ScNiIrSn (space group F-43m) by r2SCAN → atomic volume 16.0 Å3/atom
CsLiNpSe₃ (space group Cmcm, #63) by r2SCAN+rVV10 → electric field gradient (EFG) V_zz at cesium nuclei 6.09 ×10²¹ V/m², asymmetry parameter of the electric field gradient at Cs 0.10, magnitude of C_Q(Cs) 0.505 MHz, frequency of the uppermost Cs NQR line 0.108 MHz, electric field gradient (EFG) V_zz at lithium nuclei 0.049 ×10²¹ V/m², asymmetry parameter of the electric field gradient at Li 0.86
Hf₃Rh₄Zn (space group R3̄m, #166) by r2SCAN → mean Bader charge on hafnium atoms 1.71 e, mean Bader charge on rhodium atoms -1.33 e, mean Bader charge on zinc atoms 0.19 e
SrIn2TiF8 (space group P2/m) by r2SCAN+U+rVV10 → ΔE_f -3.11 eV atom⁻¹
TlICl₄ (space group Fddd, #70) by r2SCAN+rVV10 → mean Bader charge on thallium atoms 0.79 e, mean Bader charge on iodine atoms 1.18 e, mean Bader charge on chlorine atoms -0.49 e
LaZr₂Si₄ (space group Immm, #71) by r2SCAN → La 5d projected DOS at the Fermi level (states/eV per La atom) 0.38, La 4f projected DOS at the Fermi level (states/eV per La atom) 0.11, Zr 4d projected DOS at the Fermi level (states/eV per Zr atom) 0.66, Si 3p projected DOS at the Fermi level (states/eV per Si atom) 0.15
NiIr3 (space group P4/mmm), 193Ir Mössbauer spectrum by r2SCAN → average isomer shift relative to Ir metal 0.22 mm/s
CsTl₂LaCl₆ (space group R3, #146) by r2SCAN+rVV10 → atomic volume 35.7 Å3/atom